Calculated properties

Compound & Space group & System & Method & Remark & Result \\
\hline
Mo2AlC & R3m & B substituting for C, 14.3% B & PBEsol & - & mean density of states in a window of roughly ±0.4 eV centred on E$_F$ 0.553 states/eV per atom \\
YAuSi & P31m & neutral Si vacancy (next to 6 Au and 3 Y), 27-atom cell, from the pure elements & PET-OMAD-S (machine-learned potential) & - & E$_f$ 1.0 eV \\
Tl$_5$Te$_2$Br & I4/mcm, No. 140 & substitutional sulfur on the bromine site, substituted fraction x = 1/4 & PBEsol & - & calculated widest band gap in the vicinity of the Fermi level 0.205 eV; calculated E$_{gap}$ (HOMO-LUMO) 0.000 eV \\
Ti$_2$Pt$_2$NiCuAl$_2$ & P$\bar{4}$m2, No. 115 & substitutional zinc on the copper site, substituted fraction x = 1/4 & PBEsol & - & substitutional energy 0.1 eV \\
Zr$_3$TiSe$_8$ & R$\bar{3}$m, No. 166 & substitutional indium on the zirconium site, substituted fraction x = 1/6 & r2SCAN & doubtful: it includes the strain energy of another functional's geometry & substitutional energy 4.0 eV \\
Pd$_3$Au & I4/mmm, No. 139 & (100) facet, thickness t = 7.9 Å & HSE06 & - & WF 5.2 eV \\
RhPt3 & R-3m & (11-20) surface, 12.4 Å film & HSE06 & doubtful: it includes the strain energy of another functional's geometry & surface energy per unit area 2.1 J/m² \\
Sc$_2$TiVO$_6$ & R3, No. 146 & substitutional hafnium on the scandium site (site 2 of 2), Hf doping level: 12.5% & r2SCANh & not the ground state & calculated widest band gap in the vicinity of the Fermi level 0.930 eV; calculated E$_{gap}$ (HOMO-LUMO) 0.000 eV; total magnetization of the cell 13 μB; maximum local spin moment 2.254 μB \\
Cd$_3$Se$_2$Te & Imm2, No. 44 & substitutional phosphorus on the selenium site, substituted fraction x = 1/10 & r2SCAN & - & substitutional energy 2.2 eV \\
FeCo4Ni8 & C2/m & - & PBEsol & - & mean density of states in a window of roughly ±0.4 eV centred on E$_F$ 1.140 states/eV per atom; spin polarization P close to the Fermi level -62.22 %; Hill-averaged shear modulus G$_H$ 117.8 GPa; Hill-averaged Young's modulus 302.3 GPa; maximum local spin moment 2.643 μB; VRH Poisson's ratio 0.283 \\
rutile RuO$_2$ & - & (100) facet, thickness t = 6.7 Å & r2SCAN & - & mean density of states in a window of roughly ±0.2 eV centred on E$_F$ 0.614 states/eV per atom \\
Sn4SSe7 & Cm & sheet, 2 layers & r2SCAN+D3(BJ) & - & calculated E$_g$ 1.1 eV \\
CdCN$_2$ & R$\bar{3}$m, No. 166 & substitutional tin on the cadmium site, substituted fraction x = 1/8 & r2SCAN+D3(BJ) & - & substitutional energy 1.2 eV \\
TaWSe$_3$Te & P3m1, No. 156 & neutral selenium antisite on the tantalum site (next to 6 Se), 36-site supercell, all Δμ = 0 relative to the elemental phases & r2SCAN+rVV10 & doubtful: the cells may differ in a second way, such as a distortion that only some of them made, so their differences needn't come from the stated change & E$_f$ 3.6 eV \\
CuBSSe & Cc & Te substituting for S, 1 in 10 & r2SCAN & - & unit cell dimension a 7.321 Å; unit-cell parameter b 7.323 Å; length of lattice vector c 5.912 Å; ⟨d$_{NN}$⟩ (dopant site, 2-fold coordination) 2.238 Å; relative variation of the volume per atom 2.331 % \\
TaWS$_2$Se$_2$ & - & 2D form & LDA & - & mean density of states in a window of roughly ±0.4 eV centred on E$_F$ 0.478 states/eV per atom \\
La$_3$RhSe$_2$ & I4/mmm, No. 139 & (110) facet, thickness t = 12.1 Å & HSEsol & - & mean density of states in a window of roughly ±0.2 eV centred on E$_F$ 0.438 states/eV per atom \\
BaPtS6 & P-1 & neutral S vacancy (next to 1 S), 24-atom cell & HSE06 & - & calculated widest band gap in the vicinity of the Fermi level 2.235 eV; calculated E$_{gap}$ (HOMO-LUMO) 2.235 eV \\
K2Po & Fm-3m & (111) surface, 14.3 Å film & HSE12 & - & calculated min. direct gap 2.574 eV \\
TaNbMoAl9 & Cm & - & PBEsol & - & mean density of states in a window of roughly ±0.4 eV centred on E$_F$ 0.272 states/eV per atom; spin polarization P close to the Fermi level 10.20 %; maximum local spin moment 0.330 μB \\
IrGe$_4$ & P3$_1$21, No. 152 & substitutional silver on the germanium site (site 1 of 3), substituted fraction x = 1/24 & LDA & - & mean density of states in a window of roughly ±0.4 eV centred on E$_F$ 0.278 states/eV per atom \\
TiRh$_3$In$_2$ & P4/mmm, No. 123 & - & LDA & - & mean density of states in a window of roughly ±0.4 eV centred on E$_F$ 0.590 states/eV per atom \\
Ag$_2$Cu$_5$ & I4/mmm, No. 139 & (100) facet, thickness t = 5.5 Å & HSE06 & - & calculated E$_g$ 0.0 eV \\
HgO & P3221 & As substituting for Hg, 1 in 12 & r2SCAN+rVV10 & - & length of lattice vector c 8.818 Å; ⟨d$_{NN}$⟩ (dopant site, 2-fold coordination) 1.760 Å; relative variation of the volume per atom 0.159 % \\